ZrCuSi₂ in P4/nmm was studied in LAK, where its DOS within ~0.4 eV of E_F equals 0.359 states/eV per atom.

Within DFT (r2SCAN), a MnNbC₂(101̄0) slab in P6₃/mmc (9.8 Å film) (remark: doubtful) is found to have a DOS within ~0.2 eV of E_F of 0.553 states/eV per atom.